Calculated properties

HSE06 (VASP, unrelaxed, spin: True, spin orbit: False) predicts that the Sb-doped a-Ti0.50(Si,Ge)0.50/Si0.5Ge0.5 contact (sample 6, dopant on Ge site 3 in plane 4, with 1 Ge and 3 Si neighbors) has a segregation energy relative to the bulk of -0.62 eV and a change in electron Schottky barrier height of -0.809 eV.

BEEF-vdW (VASP) gives O2 on O-covered Os(0001) (θO = 1/4 ML) an activation barrier for dissociation of O2 of 0.00 eV, a dissociative chemisorption energy ΔE_diss of O2 of -3.56 eV and an initial work function before O2 adsorbs of 5.48 eV.

r²SCAN (our DFT code, on VASP's structure, k points: 4) predicts that substitutional Ga on Si site 1 (2 Ge and 2 Si neighbors) in layer 1 of the a-Ti0.50(Si,Ge)0.50/Si0.5Ge0.5 interface (sample 13) has a segregation energy relative to the bulk of -0.25 eV and a change in electron Schottky barrier height of 0.07 eV.

r²SCAN (VASP, relaxed, k points: 3) predicts that the boron dopant occupying silicon site 4 (surrounded by 3 Ti, 1 Ge and 2 Si) in the film of an a-Ti0.50(Si,Ge)0.50-on-Si0.5Ge0.5 contact (wide sample 9) has a segregation energy relative to the bulk of -0.23 eV, a change in electron Schottky barrier height of 0.044 eV and a volume change on adding the dopant of -7.09 Å³.

kinetic Monte Carlo on BEEF-vdW (VASP) gives oxygen on Co(0001), after 30 L of O2 at 200 K a θO of 0.35 ML.

r²SCAN (VASP, free layers: 2, k points: 12, layers: 4, spin orbit: False) predicts that an O adlayer on a monolayer Ir film on the Pd(111) substrate has an adsorption energy of atomic oxygen at 1/4 monolayer coverage of -2.42 eV and a perpendicular O vibrational frequency at 1/4 ML of 468 1/cm.

r²SCAN (CP2K, relaxed, arrangements: 3) gives B hopping along Si⁰-Si³⁺-O at a Si(001)/SiO2 interface, model A (entry 5: Si-Si 2.33 Å, Si-O-Si 131°) with charge +1 an energy difference for the hop (final minus initial) of 0.230 eV.

r²SCAN (our DFT code, on VASP's structure, spin orbit: False) gives a-Pt0.50Si0.50/Si (contact sample 1, dopant: Sb_Si, plane 5, site 1, NN: 4 Si) a segregation energy relative to the bulk of -0.54 eV and a change in electron Schottky barrier height of -1.381 eV.

r2SCAN meta-GGA gives a Σ17(410) Cu GB (variant 2) with C_Cu at the site of small atomic volume a ΔE_seg per defect of -1.08 eV, a grain boundary energy per unit area of 0.56 J m-2 and an excess free volume of 0.426 Å.

r²SCAN (our DFT code, free layers: 2, k points: 18, layers: 4) gives O/Re/Tc/Re(0001) at -2% strain an adsorption energy of atomic oxygen at 1/4 monolayer coverage of -3.66 eV and a work function change at 1/4 ML of 0.09 eV.

BEEF-vdW (VASP, hop ceiling: 0.2) predicts that O/Rh(1 ML)/Ir(111) (4.9 L O2 dosed at 450 K) has an incremental adsorption energy per atom for the last O atoms of -1.34 eV and an average O adsorption energy of -1.63 eV.

r²SCAN (VASP, unrelaxed) predicts that interstitial Se in the amorphous film of an a-Ti0.50(Si,Ge)0.50/Si0.5Ge0.5 contact (site 3, 3 Ti, 1 Ge and 3 Si neighbors, sample 10) has a segregation energy relative to the bulk of 5.85 eV and a change in electron Schottky barrier height of -0.04 eV.

r²SCAN (CP2K, on a learned potential's structure, mesh ang: 28, transmission mesh ang: 130) gives the Mo Σ27(552) GB (structure 2) a specific GB resistivity γ of 0.841 fΩ m².

PET-MAD (a learned potential) predicts that a (10-13) grain boundary in Ru with O in hole 1 and O in hole 2 has a ΔE_seg per defect of -0.54 eV and an excess free volume of 0.597 Å.

CCSD(T) at the basis limit gives the insertion of AlCl into the H3Si–GeH3 bond a ΔE‡ for insertion of 112.51 kJ mol⁻¹, an energy change of the reaction of -75.93 kJ mol⁻¹ and a singlet–triplet gap of the inserting species of 290.86 kJ mol⁻¹.

r2SCAN meta-GGA predicts that Sb for Si in plane 4 (site 1, with 1 Ge and 3 Si as neighbours) at a contact of amorphous Ni0.50(Si,Ge)0.50 on Si0.5Ge0.5, sample 4 has a volume change on adding the dopant of 9.49 Å³, a residual energy following removal of the dopant impurity of 0.00089 eV and a magnitude of the irreversible volume change left after dopant removal of 0.085 Å³.

HSE06 + SOC gives wide sample 1 of the contact of amorphous Ti0.50Si0.50 on silicon with Si replaced by B at plane 5, site 1 (4 Si neighbours) a segregation energy relative to the bulk of -1.04 eV and a change in electron Schottky barrier height of 0.502 eV.

r2SCAN meta-GGA predicts that a (11-24) grain boundary in ruthenium doped interstitially with sulfur at position 1 has a ΔE_seg per defect of -2.59 eV, a grain boundary energy per unit area of 0.65 J m-2, an excess free volume of 0.595 Å and a specific GB resistivity γ of 0.669 fΩ m².

CCSD(T) at the basis limit predicts that the insertion of BF into the H3Si–GeH3 bond has a ΔE‡ for insertion of 108.35 kJ mol⁻¹, an energy change of the reaction of -133.38 kJ mol⁻¹ and a singlet–triplet gap of the inserting species of 352.78 kJ mol⁻¹.

r2SCAN meta-GGA predicts that a Σ = 7 (123) CSL boundary in iridium decorated with P in interstice 2 and N in interstice 3 has a ΔE_seg per defect of -1.83 eV and an excess free volume of 1.16 Å.

CCSD(T) at the basis limit predicts that the insertion of Al(CH3) into the H3CH2Si–SH bond has a ΔE‡ for insertion of 43.89 kJ mol⁻¹ and an energy change of the reaction of -166.46 kJ mol⁻¹.

HSE06 hybrid DFT predicts that Si diffusion via O–Si⁴⁺–O at the SiO2/Si(110) interface (model B, hop around site 28, ∠Si–O–Si = 152° and 157°) has a hopping barrier of 0.88 eV.

PET-MAD (a learned potential) predicts that the Cu Σ19(331) GB with one S atom in interstitial position 1 and another replacing Cu at the open site has a ΔE_seg per defect of -0.23 eV and an excess free volume of 2.82 Å.

r²SCAN (CP2K, on a learned potential's structure, mesh: 2) gives Ge hopping along Si⁰-Si²⁺-O at a Si(001)/SiO2 interface, model A (entry 38: Si-Si 2.34 Å, Si-O-Si 143°) an E_form vs. the atom in crystalline Si of 5.10 eV.

CCSD(T) at the basis limit gives the reaction in which Al(CH3) inserts into the bond between FH2Si and chlorine a ΔE‡ for insertion of 20.56 kJ mol⁻¹ and an energy change of the reaction of -162.22 kJ mol⁻¹.

r2SCAN meta-GGA gives a Σ19(116) grain boundary in W with substitutional Cl at the loose site a ΔE_seg per defect of -3.31 eV and an excess free volume of 0.985 Å.

r²SCAN (VASP, relaxed, k points: 4) gives P-doped a-Ti0.50(Si,Ge)0.50/Si0.5Ge0.5 contact sample 6 (dopant on Si site 3, layer 1, coordination: 4 Ti + 2 Si) a segregation energy relative to the bulk of -1.54 eV, a change in electron Schottky barrier height of -0.027 eV and a volume change on adding the dopant of -2.39 Å³.

r²SCAN (VASP, relaxed, k points: 4, spin orbit: False) predicts that the indium impurity in a cavity of the amorphous Mo0.33Si0.67 overlayer at its contact with the silicon substrate (site 2, neighbouring 1 Mo and 7 Si, sample 3) has a segregation energy relative to the bulk of -0.98 eV, a change in electron Schottky barrier height of -0.162 eV and a volume change on adding the dopant of 8.82 Å³.

LDA (CP2K, on a learned potential's structure) gives a Σ9(221) grain boundary in Cu a specific GB resistivity γ of 0.237 fΩ m².

HSE06 (CP2K, on relaxed structures, auxiliary basis: admm-tz2p) gives the Si(II)-O-C migration pathway for silicon at the SiO2/Si(110) interface (C substituted for Si(III), model D, across 12, Si-O-Si = 134°) an E_form vs. the atom in crystalline Si of 2.49 eV.

r2SCAN meta-GGA gives a Σ5(310) grain boundary in copper with oxygen segregated to interstitial site 1 an excess free volume of 0.710 Å and a specific GB resistivity γ of 0.947 fΩ m².

PET-MAD (a learned potential) gives a (10-14) grain boundary in Ru, second form, with its tight atom taken out a ΔE_seg per defect of -1.67 eV, a grain boundary energy per unit area of 1.927 J m-2 and an excess free volume of 0.287 Å.